Crystal, Symmetry, Method, Result, experiment
Nb₂W₂Se₅Te₃, P3m1, rev-vdW-DF2, a-axis lattice constant 3.460 Å; c-axis length 26.61 Å; density ρ 8.011 g cm⁻³; average nearest-neighbor distance 2.628 Å, -
YAl₃Sb₄, Pmm2, PET-MAD-S 1.6 (machine-learned potential), mean atomic volume 30.3 Å3/atom, -
ZrSi2O6, C222, SevenNet-l3i5 (machine-learned potential), mean atomic volume 17.6 Å3/atom, -
YCuTi2O6, Pmn21, PW91, mean atomic volume 11.4 Å3/atom, -
TaPb₂CGe₂, P3m1, GGA-PBE, calculated bandgap 0.00 eV, -
Hf2SiGeO8, I-4, GGA-PBEsol, CBM effective mass 1.22 m₀, -
zinc-blende GaP, F-43m, revPBE, CBM effective mass 0.32 m₀, "electron mass = 0.25 m_e (n-type, cyclotron mass, B along [100], pulsed-field cyclotron resonance)"
SnSi₅C₆, P3m1, SevenNet-l3i5 (machine-learned potential), mean atomic volume 11.4 Å3/atom, -